Computed values

crystal; symmetry; method; result
Na4Ga3Si3O12Cl; P-43n; r²SCAN; "density of states effective mass for electrons 0.49 m_e; effective DOS Nc (T = 300 K) 8.5e+18 cm⁻³; gap to the next-higher conduction band 1.78 eV; mh 18 m_e; density of states effective mass of holes 23 m_e; effective density of states in the valence band at 300 K 2.8e+21 cm⁻³"
BiMnNbO₅; P1̄; r2SCAN+U; "density of states effective mass for electrons 6.3 m_e; effective DOS Nc (T = 300 K) 3.9e+20 cm⁻³; CB1–CB2 separation within the CBM spin channel 0.02 eV; mh 29 m_e; density of states effective mass of holes 14 m_e; effective density of states in the valence band at 300 K 1.3e+21 cm⁻³"
CsTi₃Si₂O(PO₄)₆; C2/c; r2SCAN+U; "density of states effective mass for electrons 12 m_e; effective DOS Nc (T = 300 K) 1.1e+21 cm⁻³; CB1–CB2 separation within the CBM spin channel 0.00 eV; ΔE from CBM to opposite-spin CBM 0.02 eV; density of states effective mass of holes 12 m_e; effective density of states in the valence band at 300 K 1.1e+21 cm⁻³"
ordered K₀.₅Li₀.₅BiF₄; P1̄; r²SCAN; "density of states effective mass for electrons 0.65 m_e; effective DOS Nc (T = 300 K) 1.3e+19 cm⁻³; gap to the next-higher conduction band 1.53 eV; mh 5.4 m_e; density of states effective mass of holes 7.6 m_e; effective density of states in the valence band at 300 K 5.2e+20 cm⁻³"
C₂₂H₃₀MgN₄O₁₂; P1̄; r2SCAN+rVV10; "density of states effective mass for electrons 10 m_e; effective DOS Nc (T = 300 K) 8e+20 cm⁻³; gap to the next-higher conduction band 0.06 eV; mh 8.5 m_e; density of states effective mass of holes 9.7 m_e; effective density of states in the valence band at 300 K 7.6e+20 cm⁻³"
La3CuSnS7; P63; r²SCAN; "density of states effective mass for electrons 2.2 m_e; effective DOS Nc (T = 300 K) 8.1e+19 cm⁻³; gap to the next-higher conduction band 0.17 eV; mh 2.0 m_e; density of states effective mass of holes 3.1 m_e; effective density of states in the valence band at 300 K 1.4e+20 cm⁻³"
RbBe₂PH₂; Cmcm; r²SCAN; "density of states effective mass for electrons 0.61 m_e; effective DOS Nc (T = 300 K) 1.2e+19 cm⁻³; gap to the next-higher conduction band 1.02 eV; mh 1.2 m_e; density of states effective mass of holes 1.6 m_e; effective density of states in the valence band at 300 K 5.1e+19 cm⁻³"
Ba₂In₂O₅; Pmm2; r²SCAN; "density of states effective mass for electrons 0.26 m_e; effective DOS Nc (T = 300 K) 3.3e+18 cm⁻³; gap to the next-higher conduction band 2.02 eV; mh 0.89 m_e; density of states effective mass of holes 1.8 m_e; effective density of states in the valence band at 300 K 5.9e+19 cm⁻³"
C10H8Cl2Cu2N2; P-1; r2SCAN+rVV10; "density of states effective mass for electrons 9.1 m_e; effective DOS Nc (T = 300 K) 6.9e+20 cm⁻³; gap to the next-higher conduction band 0.03 eV; density of states effective mass of holes 18 m_e; effective density of states in the valence band at 300 K 1.9e+21 cm⁻³; energy separation ΔE to the next valence band 0.15 eV"
ordered Na₁.₅Li₀.₅PbO₃; C2/m; r²SCAN; "density of states effective mass for electrons 0.35 m_e; effective DOS Nc (T = 300 K) 5.3e+18 cm⁻³; gap to the next-higher conduction band 2.61 eV; mh 4.0 m_e; density of states effective mass of holes 9.9 m_e; effective density of states in the valence band at 300 K 7.8e+20 cm⁻³"
KMgPuCl₆; P3̄1c; r2SCAN+rVV10; "density of states effective mass for electrons 15 m_e; effective DOS Nc (T = 300 K) 1.5e+21 cm⁻³; CB1–CB2 separation within the CBM spin channel 0.00 eV; ΔE from CBM to opposite-spin CBM 1.66 eV; density of states effective mass of holes 24 m_e; effective density of states in the valence band at 300 K 3e+21 cm⁻³"
Li₂UBr₆; C2/m; r2SCAN+U; "density of states effective mass for electrons 8.1 m_e; effective DOS Nc (T = 300 K) 5.8e+20 cm⁻³; CB1–CB2 separation within the CBM spin channel 0.00 eV; ΔE from CBM to opposite-spin CBM 1.01 eV; mh 5.9 m_e; density of states effective mass of holes 5.1 m_e"